Calculated properties

Rb3HCl2 (11-20) surface (P-3m1), 9.0 Å film / HSE06 / CBM depth below vacuum 0.87 eV
BaBiBO4 (001) surface (C2/m), 12.8 Å film / r2SCAN+D3(BJ)-ATM / CBM depth below vacuum 1.64 eV